isolated neutral Ru–Ir diatomic system, lowest electronic state found by scalar-relativistic r2SCAN -> highest occupied molecular orbital energy at a separation of 1.5 Å -3.90 eV, highest occupied molecular orbital energy at a separation of 1.6 Å -3.97 eV, highest occupied molecular orbital energy at a separation of 1.8 Å -3.78 eV, highest occupied molecular orbital energy at a separation of 2 Å -4.88 eV
cleavage of the Si–Si bond in the Si cluster model SiH₂(OH)-SiF₃ by aqueous HF₂⁻, 3 further explicit waters, etchant at 1 mol/L, associative path by PBE0-D3(BJ)/SMD//B3LYP-D4 (remark: this method missed its lab check) -> Gibbs free energy barrier at 25 °C (largest rise from the reactants or any preceding minimum) 33.5 kJ/mol, log10 of the pseudo-first-order Eyring rate constant per bond in s⁻¹ at 25 °C and 1 mol/L etchant 6.9
single N-for-O substitution in an amorphous InGaZnO₄ model obtained by cooling at 270 K ps⁻¹, at an O site originally bonded to Ga at 1.90 Å, Zn at 1.98 Å, Zn at 2.05 Å, In at 2.19 Å by r²SCAN (remark: a learned potential made the glass; not checked against measurements, and a related check on crystals missed; the RPA puts such levels lower in energy; one site in one model) -> (1+/1-) thermodynamic transition level below the conduction band edge 0.62 eV
CHCCCHCHC* → CCHCHC* + CHC* on Ir(211) by r2SCAN+rVV10//rev-vdW-DF2 (remark: not checked against measurements) -> energy change of the surface reaction, each species adsorbed on its own -0.60 eV
gaseous TeF3, name: tellurium trifluoride by ωB97M-V//ωB97X-D3(BJ) -> Te 5p contribution to the orbital occupied by the extra electron at the optimized anion geometry 82 %, F 2p contribution to the orbital occupied by the extra electron at the optimized anion geometry 16 %, RMS orbital radius of the additional electron in the relaxed negative ion 1.7 Å
gas-phase dissociative ionization e⁻ + Hf(NMe2)(OMe) → Hf(OMe)⁺ + NMe2 + 2 e⁻ by ωB97M-V//ωB97X-D3(BJ) (remark: not checked against measurements) -> minimum energy thermochemically required for the reaction at 0 K 9.92 eV
the aqueous conversion of [In(SO4)(OH)(H2O)4] (octahedral, singlet, ligand bound by 1 sulfuryl O) to [In(SO4)(OH)(H2O)5] (pentagonal bipyramidal, singlet, ligand bound by 1 sulfuryl O), balanced by liquid water; ligand, in any protonation state: sulfate by r2SCAN-D4/SMD//B3LYP-D4 with no outer waters (remark: not checked against measurements) -> ΔG⦵ at 25 °C 21.8 kJ/mol
α-Ga2O3 (R-3c), interstitial Si, in the growth that favours it most, with chemical potentials relative to the elements of -2.39 eV for Si by r2SCAN with HSE06 band edges + a hydrogenic model with r2SCAN's band mass (remark: a lower state may be missing; not checked against measurements) -> formation energy E_f of the defect with charge +1 for a Fermi level at the top of the valence band 3.23 eV, formation energy E_f of the defect with charge 0 for a Fermi level at the top of the valence band 7.85 eV